Calculated properties

formula, space group, system, method, remark, result
PdCu₄Al₄Sn, Cm, "neutral Al-on-Cu antisite defect (Al_{Cu}) (next to 4 Al, 3 Cu, 1 Pd and 2 Sn), 30-atom cell", GGA-PBE, -, mean density of states in a window of roughly ±0.4 eV centred on EF 0.252 states/eV per atom
SrAlSi, P-6m2, "Bi-on-Si substitution (Bi_{Si}), 1 in 8", r²SCAN, -, mean density of states in a window of roughly ±0.4 eV centred on EF 0.393 states/eV per atom
Mo6IrCu, P4/mmm, -, LDA (VWN), -, mean density of states in a window of roughly ±0.4 eV centred on EF 0.849 states/eV per atom
TiTa₂Nb₃N₆, P3m1, -, GGA-PBEsol, -, mean density of states in a window of roughly ±0.4 eV centred on EF 0.301 states/eV per atom
La₂NiZnSb₄, P-4m2, "neutral Sb-on-Ni antisite defect (Sb_{Ni}), 32-atom cell", GGA-PBE, -, mean density of states in a window of roughly ±0.4 eV centred on EF 0.403 states/eV per atom
Hf₃CN₂, P-3m1, "neutral vacant Hf site (Va_{Hf}) (next to 6 N), 24-atom cell", WC, -, mean density of states in a window of roughly ±0.4 eV centred on EF 0.169 states/eV per atom
Nb₃Co₅Ni₃, Cm, -, GGA-PBE, -, "mean density of states in a window of roughly ±0.4 eV centred on EF 1.157 states/eV per atom; spin polarization ratio near the Fermi energy -31.25 %; largest atomic spin magnetic moment 0.715 Bohr magnetons; energy of mixing ΔE_mix (reference states: Nb₃Co₈ and Nb₃Ni₈, both in space group C2/m) 25.19 meV per atom"
NbPbS2, P63/mmc, "Se substituting for S, 25% Se", r²SCAN, doubtful, mean density of states in a window of roughly ±0.4 eV centred on EF 0.333 states/eV per atom